Formula & Case & Functional & Effective coordination number of Be & Mean bond length of Be [Å] & Effective coordination number of Zr & Mean bond length of Zr [Å] & Effective coordination number of O & Mean bond length of O [Å] \\
\hline
orthorhombic antipolar ZrO2 (space group No. 61, Pbca) containing beryllium on 3.12% of its cation sites and charge-balancing oxygen vacancies on 1.56% of its O sites & in-plane lattice fixed to the polar phase's (111) plane at 0% biaxial strain, most stable orientation of this phase, one Zr31BeO63 special quasirandom structure & r2SCAN+rVV10 & 3.0 & 1.571 & 6.7 & 2.149 & 3.3 & 2.118 \\